When neutral magnesium on the zirconium site in MgZr$_{3}$N in Pm$\bar{3}$m (relative to the pure elements, supercell of 35 atoms) is calculated with LDA (remark: doubtful: it includes the strain energy of another functional's geometry), the formation energy E$_{f}$ is 1.34 eV.
We ran HSE06 on neutral iridium on the palladium site (4-fold site) in Ca$_{2}$IrPd$_{3}$Ga$_{4}$ in P$\bar{4}$m2 (30-site supercell) and found that its density of electronic states g(E) within roughly 0.4 eV on either side of the Fermi level is 0.319 states/eV per atom.
When a substitutional silver impurity at the zinc site in PdCu$_{6}$Zn in P$\bar{6}$m2 (sublattice concentration 1/6) is calculated with r2SCAN, the energy of substitution is 0.58 eV.
We ran r²SCAN+rVV10 on a (111)-oriented surface of fluorite-type AuGa$_{2}$ (3.5-Å-thick slab) (remark: doubtful: it includes the strain energy of another functional's geometry) and found that its γ$_{surf}$ is 0.77 J/m².
When a substitutional lanthanum impurity at the barium site (site 3 of 3) in Ba$_{3}$Y$_{4}$O$_{9}$ in R3 (doped with 16.7% lanthanum) is calculated with PBEsol, the net spin magnetic moment per cell is 1 Bohr magnetons and the maximum site-projected spin moment is 0.073 Bohr magnetons.
We ran LDA on a neutral bromine monovacancy (4-fold site) in RbAgBr$_{3}$ in I4/m (relative to the pure elements, supercell of 30 atoms) (remark: doubtful: it includes the strain energy of another functional's geometry) and found that its formation energy E$_{f}$ is 1.42 eV.
When a neutral molybdenum monovacancy in Ti$_{3}$MoSi$_{4}$ in Cmc2$_{1}$ (relative to the pure elements, supercell of 32 atoms) is calculated with vdW-DF-C09 (remark: doubtful: it includes the strain energy of another functional's geometry), the formation energy E$_{f}$ is 1.71 eV.
We ran PBEsol on neutral rhodium on the aluminum site (8-fold site) in Rh$_{5}$CuAl$_{4}$ in P4/mmm (relative to the pure elements, supercell of 40 atoms) and found that its formation energy E$_{f}$ is 3.37 eV.
We ran HSE06 on Si substituting for Ge (next to 6 Fe and 3 Mn) in MnFeGe in P31m (1 in 9) (remark: doubtful: this method may have relaxed the cell to another structure than the given one) and found that its density of electronic states g(E) within roughly 0.4 eV on either side of the Fermi level is 0.333 states/eV per atom, its spin polarization near E$_{F}$ is -8.19 %, its net spin magnetic moment per cell is 52.91 Bohr magnetons and its maximum site-projected spin moment is 3.855 Bohr magnetons.
We ran HSEsol on a thin (10$\bar{1}$0)-oriented layer of TaPd$_{3}$ (approximately 14 Å in thickness, {10-10}-oriented in the parent hexagonal frame, platinum in place of the outermost palladium) and found that its work function is 5.23 eV.
When KLiMnCl6 in P312 is calculated with HSE06, the maximum site-projected spin moment is 3.235 Bohr magnetons.
We ran PBEsol on a (001)-oriented surface of Ta$_{5}$Ru$_{6}$Cu in Immm (13.1-Å-thick slab) and found that its work function is 4.88 eV.
We ran PBEsol on a neutral silver monovacancy in Mg$_{6}$Ag$_{2}$Ga in P$\bar{3}$m1 (36-site supercell) and found that its density of electronic states g(E) within roughly 0.4 eV on either side of the Fermi level is 0.315 states/eV per atom.
When TiNb$_{2}$Ga$_{4}$ in I4/mmm is calculated with HSE06, the calculated bandgap energy is 0.00 eV.
We ran r2SCAN on a (0001)-oriented surface of Bi$_{3}$Se$_{3}$O in P6$_{3}$/m (9.0-Å-thick slab) and found that its γ$_{surf}$ is 0.19 J/m².
When a 2D form of Nb$_{2}$AgF$_{12}$ in P$\bar{1}$ (1-layer) is calculated with r2SCAN, the density of electronic states g(E) within roughly 0.2 eV on either side of the Fermi level is 0.376 states/eV per atom.
When a neutral germanium self-interstitial in BeCu$_{2}$GeTe$_{4}$ in I$\bar{4}$ (relative to the pure elements, supercell of 40 atoms) is calculated with PBEsol, the formation energy E$_{f}$ is 1.45 eV.
We ran HSE06 on a (11$\bar{2}$0)-oriented surface of LaPdAuAg in R3m (6.9-Å-thick slab) and found that its calculated bandgap energy is 0.00 eV.
We ran MACE-MPA-0 (machine-learned potential) on the (100) surface of SnTaO3 in C2 (5.2 Å film) and found that its γ$_{surf}$ is 0.52 J/m².
We ran PBEsol+DMFT on a (110)-oriented surface of L21 Rh$_{2}$NiSn (8.6-Å-thick slab) and found that its largest local d moment surviving at long times in the paramagnet is 0.718 Bohr magnetons, its maximum equal-time d-shell moment is 1.179 Bohr magnetons and its ratio of the quasiparticle effective mass to the band mass is 2.021.
When K$_{2}$PtSb$_{2}$ in Cmcm is calculated with PET-MAD-S 1.6 (machine-learned potential), the polycrystalline shear modulus in the Voigt-Reuss-Hill approximation is 8.96 GPa, the Hill Young's modulus E$_{H}$ is 23.13 GPa, the VRH Poisson's ratio is 0.291, the longitudinal wave speed c$_{L}$ in a polycrystal is 2.408 km s⁻¹, the aggregate shear-wave velocity V$_{S}$ is 1.308 km s⁻¹ and the Debye temperature from elastic constants is 135.8 K.
When ScNiC$_{2}$ in P4/nmm is calculated with HSE06, the calculated bandgap energy is 0.00 eV.
When SrCaTe$_{4}$ in P4/nbm is calculated with MS0, the volume is 33.6 Å^3/atom.
We ran PET-MAD-S 1.6 (machine-learned potential) on a substitutional sodium impurity at the tantalum site (site 1 of 2) in 6R-tantalum diselenide (sublattice concentration 1/8) (remark: doubtful: it includes the strain energy of another functional's geometry) and found that its energy of substitution is 1.91 eV.